Simulation summary

- Al18.18O63.64Zr18.18 glass, niobium dopant on an aluminum site, mean of the individual site values: HSE (remark: this method failed its lab check; a learned potential made the glass) (+2/+1) charge transition level above the VBM 3.34 eV, (+2/+1) charge transition level below the CBM 1.93 eV, (+1/0) charge transition level above the VBM 4.13 eV, (+1/0) charge transition level below the CBM 1.14 eV, (0/−1) charge transition level above the VBM 4.50 eV, (0/−1) charge transition level below the CBM 0.77 eV
- O71.43Ta28.57 glass, cerium dopant on a tantalum site, mean of the individual site values: HSE (remark: this method failed its lab check; a learned potential made the glass) (0/−1) charge transition level above the VBM 1.03 eV, (0/−1) charge transition level below the CBM 3.85 eV, (−1/−2) charge transition level above the VBM 3.26 eV, (−1/−2) charge transition level below the CBM 1.62 eV
- B0.57N0.31H0.12 glass (ρ = 2.640 g/cm³): r2SCAN+rVV10 (remark: a learned potential made the glass) Cahill-Pohl minimum thermal conductivity at 300 K 1.9 W m⁻¹ K⁻¹, glass-limit thermal conductivity from Cahill's formula for T ≫ Θ_D 4.5 W m⁻¹ K⁻¹, longitudinal acoustic velocity 13.0 km s⁻¹, transverse sound speed c_T 7.91 km s⁻¹
- amorphous Ta76Al24 oxide: r2SCAN+rVV10 (remark: a learned potential made the glass) mass density (ρ) 6.672 g/cc, modulus of elasticity 90.688 GPa, average cation coordination 5.293, average bond distance 1.924 Å, formation energy -3.048 eV/atom
- In2O3-Ga2O3-SnO2-WO3 glass (molar ratio 44.4:16.9:22.6:16.1): r2SCAN+rVV10 (remark: a learned potential made the glass) harmonic vibrational heat capacity per unit mass at 500 K 0.434 J g⁻¹ K⁻¹, harmonic vibrational heat capacity per unit mass at 600 K 0.448 J g⁻¹ K⁻¹
- ZrO2-doped SiO2 glass (17 mol% ZrO2): r2SCAN+rVV10 (remark: a learned potential made the glass) harmonic vibrational heat capacity per unit mass at 100 K 0.241 J g⁻¹ K⁻¹, harmonic vibrational heat capacity per unit mass at 150 K 0.374 J g⁻¹ K⁻¹, harmonic vibrational heat capacity per unit mass at 200 K 0.485 J g⁻¹ K⁻¹, harmonic vibrational heat capacity per unit mass at 250 K 0.577 J g⁻¹ K⁻¹, harmonic vibrational heat capacity per unit mass at 300 K 0.653 J g⁻¹ K⁻¹, harmonic vibrational heat capacity per unit mass at 400 K 0.767 J g⁻¹ K⁻¹
- MgO-doped SiO2 glass (24 mol% MgO): r2SCAN+rVV10 (remark: a learned potential made the glass) harmonic vibrational heat capacity per unit mass at 500 K 0.993 J g⁻¹ K⁻¹, harmonic vibrational heat capacity per unit mass at 600 K 1.05 J g⁻¹ K⁻¹
- In2O3-SnO2-Al2O3-ZnO glass (molar ratio 37.3:41.8:11.9:9): r2SCAN+rVV10 (remark: a learned potential made the glass) harmonic vibrational heat capacity per unit mass at 100 K 0.169 J g⁻¹ K⁻¹, harmonic vibrational heat capacity per unit mass at 150 K 0.250 J g⁻¹ K⁻¹, harmonic vibrational heat capacity per unit mass at 200 K 0.313 J g⁻¹ K⁻¹, harmonic vibrational heat capacity per unit mass at 250 K 0.361 J g⁻¹ K⁻¹, harmonic vibrational heat capacity per unit mass at 300 K 0.396 J g⁻¹ K⁻¹, harmonic vibrational heat capacity per unit mass at 400 K 0.441 J g⁻¹ K⁻¹